r2SCAN shifted to the HSE06 gap predicts that ZnSnF6 in R-3 has a RI at 589 nm (polarization ⊥ c) of 1.47 and a n_c(589 nm) of 1.48.

r2SCAN+rVV10 shifted to the HSE06 gap predicts that KCuTe in P-6m2 has a RI at 589 nm (polarization ⊥ c) of 3.08 and a n_c(589 nm) of 2.17.

r2SCAN shifted to the HSE06 gap predicts that MgNbF6 in C2/m has a n(589 nm) at 9° from the a axis of 1.47, a refractive index at 589 nm approximately along c* of 1.49 and a n_b(589 nm) of 1.49.

r2SCAN shifted to the HSE06 gap gives monoclinic SrHf(PO4)2 in C2/c, No. 15 a n_b(589 nm) of 1.66, a refractive index at 589 nm approximately along c* of 1.67 and a n(589 nm) at 9° from the a axis of 1.70.

r2SCAN+rVV10 shifted to the HSE06 gap predicts that trigonal PbHgNpCl6 in P-31c, No. 163 has a RI at 589 nm (polarization ⊥ c) of 1.88 and a n_c(589 nm) of 1.81.

r2SCAN+rVV10 shifted to the HSE06 gap predicts that orthorhombic ErSCl in Pmmn, No. 59 has a refractive index n along [100] at λ = 589 nm of 2.15, a n_b(589 nm) of 2.27 and a n_c(589 nm) of 2.05.

r2SCAN shifted to the HSE06 gap predicts that triclinic ZrAl2B28 in P1, No. 1 has a n(589 nm) at 30° from the a axis of 3.23, a refractive index at 589 nm at 22° to the c axis of 3.34 and a refractive index at 589 nm in a direction 50° from the b axis of 3.49.

r2SCAN shifted to the HSE06 gap predicts that orthorhombic RbY(TeO3)2 in Pnma, No. 62 has a refractive index n along [100] at λ = 589 nm of 1.84, a n_b(589 nm) of 1.95 and a n_c(589 nm) of 1.90.